Computed values

crystal & symmetry & case & expt. & theory & remark & result \\
\hline
TiMo₂ReS₈ & P6̄m2 & - & - & rev-vdW-DF2 & - & lattice parameter a 3.221 Å; unit-cell edge length c 24.21 Å; D_calc 5.209 g/cm³; mean NN distance 2.412 Å; distance from rhenium to the closest atom in its first coordination shell 2.392 Å; largest Re–ligand distance in the first coordination shell 2.392 Å \\
WMoGeSi3 & Amm2 & -0.75% uniaxial strain along [010] & - & DFT (PBE) & - & largest Ge–ligand distance in the first coordination shell 2.677 Å; mean strain normal to the load axis 0.107 % \\
Co₂SiO₄ & Fd3̄m & +2.4% biaxial strain in the (110) plane & unstrained Co2SiO4 (olivine, Pnma): ordered moment = 3.37 μB (single crystal, for Co, 2.5 K, Co2 site (x,1/4,z), total moment, single-crystal neutron diffraction) & r2SCAN meta-GGA & doubtful: the run may have ended in a false, metastable or unconverged electronic or spin state & DOS within ~0.4 eV of EF 0.529 states/eV per atom; spin polarization near the Fermi level -99.87 %; highest spin moment of any atom 2.702 μ_B \\
rutile SnO₂ & - & +2% biaxial strain in the (001) plane & unstrained SnO2 (rutile, P42/mnm): highest zone-centre phonon = 782 cm⁻¹ (single crystal, B2g, Raman active) & rigid-ion Morse (force field) & without LO-TO splitting & highest-frequency Γ mode without LO–TO splitting 812 cm-1 \\
AlN & - & at 9 GPa & - & DFT (PBEsol) & - & hole conductivity effective mass (directional harmonic mean) 0.657 m₀ \\
ordered Hf₀.₇₅Zr₀.₂₅O₂ & Cmmm & - & - & DFT-LDA & - & calculated band gap Eg 3.34 eV \\
Cu₂FeSSe₂ & P3m1 & -1% uniaxial strain along [11-20] & - & DFT (PBEsol) & - & DOS within ~0.4 eV of EF 0.503 states/eV per atom; spin polarization near the Fermi level -12.76 %; highest spin moment of any atom 2.563 μ_B; E_strain 0.365 meV/atom; σ_uniaxial (tensile > 0) -0.652 GPa \\
HfSnSi₂O₈ & Pm & +1% biaxial strain in the (001) plane & - & r2SCAN meta-GGA & - & conduction-band effective mass 0.49 m₀ \\
InCrBr₃ & P2₁/c & -1.5% biaxial strain in the (001) plane, other dimensions held & - & rev-vdW-DF2 & doubtful: the gap is so narrow that the bands may be inverted & conduction-band effective mass 1.09 m₀ \\
PbSnCO & P3m1 & - & - & rev-vdW-DF2 & - & ΔEf 0.01 eV/atom \\
Ni3Tl2S2 & R-3m & -3% biaxial strain in the (10-10) plane & - & DFT (PBEsol) & - & cell volume per atom 16.1 A^3/atom \\
ordered Zr₀.₅Ti₀.₅C & Pmmn & - & - & DFT (PBE) & - & ΔEf -0.84 eV/atom \\